| Crystal | Symmetry | Case | experiment | Method | Remark | Mean electron mass [electron masses] |
|---|---|---|---|---|---|---|
| WSSe | - | sheet | - | DFT (PBEsol) | - | 0.41 |
| ordered Sn₀.₂Si₀.₈C | P3m1, #156 | - | - | rev-vdW-DF2 | - | 0.39 |
| ordered MoS₁.₅Se₀.₅ | - | two-dimensional (2D) nanosheet, uniaxial ε = +1.5% along the shortest lattice translation | - | r2SCAN meta-GGA | - | 0.44 |
| GeSi3O8 | Pmmm | +1.6% biaxial strain in the (001) plane | - | vdW-DF-cx | - | 0.38 |
| cubic CsPbBr₃ | Pm-3m, #221 | - | - | PBEsol+D3(BJ) | - | 0.20 |
| GeHfO₄ | Cmmm, #65 | - | - | DFT (PBE) | - | 0.32 |
| ZrMoO₅ | Pm, #6 | -0.5% (010) biaxial strain | - | DFT (PBE) | doubtful: the k-points may have missed a band edge, or a crossing of bands | 0.77 |
| ordered Zn₀.₅Cd₀.₅Te | P3m1, #156 | -0.75% [11-20] uniaxial strain | - | DFT (PBE) | - | 0.06 |
| TaVSe₅ | Pm, #6 | - | - | PBE+D3(BJ) | doubtful: the gap is so narrow that the bands may be inverted | 1.53 |
| ordered In₀.₅Ga₀.₅Se₀.₂₅Te₀.₇₅ | Fmm2, #42 | - | - | r2SCAN+rVV10 | - | 0.20 |
| Ba₃CaMg₂B₃O₉F₃ | R3, #146 | - | - | PBE+D3 | - | 0.50 |
| Zr2N2O | I4/mmm | - | - | DFT (PBEsol) | doubtful | 0.32 |
| AlPb₂NbO₆ | Pmm2, #25 | with the lattice vectors of ScPb₂NbO₆ | - | DFT (PBEsol) | doubtful | 1.30 |
| Pb2TiSnO6 | I4mm | +1.6% biaxial strain in the (001) plane | - | DFT (PBEsol) | - | 0.31 |
| ordered Ge₁.₅Si₁.₅N₄ | P-6, #174 | - | - | LAK | - | 0.36 |
| NaAg₄Cl₅ | C2/m, #12 | - | - | GFN1-xTB (tight binding) | - | 2.76 |
| beta-SrCN2 | R-3m | - | - | DFT (PBEsol) | - | 0.58 |
| paraelectric LiTaO₃ | - | - | - | DFT (PBE) | doubtful | 0.64 |
| Sb₂SSeI₂ | Pmn2₁, #31 | - | - | PBE+D3(BJ) | - | 0.33 |
| TiO₂ | P3₂21, #154 | +2.4% (11-20) biaxial strain | unstrained TiO2 (anatase, I41/amd): electron mass = 1 m_e (single crystal) | DFT (PBEsol) | doubtful | 1.15 |
| CdS | P63mc | -0.5% biaxial strain in the (10-10) plane | unstrained CdS (wurtzite, P63mc): electron mass = 0.21 m_e (300 K) | DFT-LDA | - | 0.10 |
| Sr2HfTiO6 | P4/mmm | +0.5% uniaxial strain along [100] | - | DFT (PBEsol) | - | 0.63 |
| ordered Zr₀.₅Ti₀.₅O₂ | Pmmm, #47 | +2% strain along [001], no Poisson relaxation | - | DFT (PBE) | doubtful | 1.12 |
| GeSi15 | Amm2 | - | - | revTPSS | doubtful | 0.26 |